Simulation summary

| Formula | Symmetry | System | Method | Mean atomic volume [Å³ per atom] |
|---|---|---|---|---|
| CuAlTe2 | I-42d | +1.5% biaxial strain in the (100) plane | r2SCAN+D3(BJ)-ATM | 27.4 |